- Tl4AlF7 (C2/m): r²SCAN+rVV10 conduction-band effective mass 0.80 m_e
- HgZnTe$_2$ (No. 115): r²SCAN+rVV10 conduction-band effective mass 0.06 m_e
- MgVAsO6 (P-31c): r2SCAN conduction-band effective mass 1.20 m_e
- Ca$_2$LaNbO$_6$ (No. 7): r2SCAN conduction-band effective mass 1.90 m_e